Calculated properties

bare Ru(0001), methoxo(methyl)bis(methylcyclopentadienyl)hafnium adsorbed on a full inhibitor layer of acetylacetone (enol) (bound by Hacac → C5H7O2* + ½ H2; 2.5 per nm²), less one molecule per cell,, 1.57 nm² cell by transition-state theory on rev-vdW-DF2//r²SCAN+rVV10 (remark: not checked against measurements; with estimated vibrations) => Arrhenius parameter E_a of molecular desorption at 250 °C 0.86 eV, log10 of the first-order rate constant for molecular desorption in s⁻¹ at 150 °C 8.4, log10 of the first-order rate constant for molecular desorption in s⁻¹ at 250 °C 10.4, log10 of the first-order rate constant for molecular desorption in s⁻¹ at 350 °C 11.8
baddeleyite (zirconium dioxide), Ca_{Zr}, total magnetization (μB): 1 for q = -1, 0 for q = -2 by r²SCAN (remark: one charge is never the lowest (negative U); such values missed their lab check) => effective vibrational energy ħΩ of the charge -1 state along the -1/-2 configuration coordinate 24 meV, Franck–Condon energy E_FC in final charge state -2, from the ground-state geometry of initial charge state -1 0.92 eV, S (q = -2, from the q = -1 geometry) 19, effective vibrational energy ħΩ of the charge -2 state along the -1/-2 configuration coordinate 40 meV, emission FWHM at 0 K for electron capture in charge state -1 0.58 eV
aqueous cleavage of the Si-O bond of Si(OSi(OH)3)(OH)2-OSi(OH)3 (a cluster model of SiO2) by HF2⁻, 3 extra explicit H2O, [etchant] = 1 M, associative pathway by r²SCAN-D4/SMD//B3LYP-D4 (remark: this method missed its lab check; the change with temperature is unreliable) => common logarithm of the transition-state theory (TST) rate per bond per second in 1 molar etchant at 80 °C 6.4
gaseous NiHF, name: fluorohydridonickel by ωB97M-V without VV10//ωB97X-D3(BJ) => dipole moment 2.28 D